Calculations on a Ga atom (neighbours O at 1.83, 1.85 and 1.90 Å; H at 1.56 Å; nearest metal Ga at 2.94 Å; 1.56 Å from the defect) at an O vacancy holding one H (charge +1; as H on metal; the missing O was bonded to 2 Ga and 1 Zn; nearest metals Ga at 1.7 Å, Zn at 2.0 Å, Ga at 2.5 Å, Ga at 2.8 Å and Ga at 3.2 Å) in amorphous GaZnO_x (Ga/Zn = 5/1) with LAK ΔSCF on r²SCAN geometries (remark: not checked against measurements; a learned potential made the glass; without the cell's charged background, about 0.2 eV higher per unit of positive charge) yield a Ga 2p core-level binding energy shift relative to the Ga average in the defect-free film of -0.01 eV. Calculations on a Ga atom (with a share of the trapped electrons; neighbours O at 1.90, 1.90 and 1.91 Å; nearest metal Ga at 2.41 Å; 1.65 Å from the defect) at an O vacancy holding one H (charge -1; as H on metal; the missing O was bonded to 3 Ga; nearest metals Ga at 1.7 Å, Ga at 1.7 Å, Ga at 2.0 Å, Ga at 3.3 Å and Ga at 3.3 Å) in Ga2O3 in the amorphous phase with HSE06 ΔSCF on r²SCAN geometries (remark: not checked against measurements; a learned potential made the glass; metals trap two of the electrons; without the cell's charged background, about 0.2 eV higher per unit of positive charge) yield a Ga 2p core-level binding energy shift relative to the Ga average in the defect-free film of -1.09 eV. Calculations on a defect pair of a cadmium substitutional on gallium and a gallium vacancy defect in 3C-GaP (charge -2, atom: Ga with 4 P at 2.36 to 2.63 Å, 3.5 Å from the defect) with r²SCAN ΔSCF (remark: such values missed their lab check, which had only other elements; one k-point can split like atoms by about 0.3 eV) yield a Ga 2p core-electron binding energy shift (ΔCEBE) relative to the pristine lattice of -0.20 eV, an initial-state term of ΔE_B(Ga 2p) (defective minus perfect crystal) of -0.14 eV and a screening contribution to the Ga 2p binding-energy shift with respect to the pristine crystal of -0.06 eV. With LAK ΔSCF on r²SCAN geometries, we obtain for a Ga atom (with a share of the trapped electrons; neighbours O at 1.93, 1.93 and 1.96 Å; nearest metal Zn at 2.38 Å; 4.32 Å from the defect) at interstitial H (charge -1; as a hydroxyl; nearest metals Ga at 2.3 Å, Zn at 2.4 Å, Zn at 2.6 Å, Zn at 2.7 Å and Zn at 2.9 Å) in amorphous GaZnO_x (Ga/Zn = 1/1) (remark: not checked against measurements; a learned potential made the glass; metals trap two of the electrons; without the cell's charged background, about 0.2 eV higher per unit of positive charge) a Ga 2p core-level binding energy shift relative to the Ga average in the defect-free film of -0.51 eV. With r²SCAN ΔSCF, we obtain for a Ga atom (neighbours O at 1.83, 1.86, 1.87 and 1.87 Å; nearest metal Ga at 2.91 Å) in amorphous GaZnO_x (Ga/Zn = 2/1) (defect-free, quenched sample 3) (remark: not checked against measurements; a learned potential made the glass) a Ga 2p core-level binding energy shift relative to the Ga average in the defect-free film of 0.14 eV. With HSE06 ΔSCF on r²SCAN geometries, we obtain for a Ga atom (neighbours O at 1.82, 1.82, 1.85 and 1.87 Å; nearest metal Ga at 3.15 Å) in amorphous In-Ga-Zn oxide (In:Ga:Zn = 3:2:1) (defect-free, quenched sample 6) (remark: not checked against measurements; a learned potential made the glass) a Ga 2p core-level binding energy shift relative to the Ga average in the defect-free film of -0.22 eV. With PBEsol ΔSCF on r²SCAN geometries, we obtain for a defect pair of a magnesium substitutional on gallium and a sulfur substitutional on nitrogen in alpha-GaN (charge 0, atom: Ga with 3 N at 1.91 to 1.92 Å and 1 S at 2.23 Å, 2.2 Å from the defect) (remark: such values missed their lab check, which had only other elements) a Ga 2p core-electron binding energy shift (ΔCEBE) relative to the pristine lattice of 0.32 eV.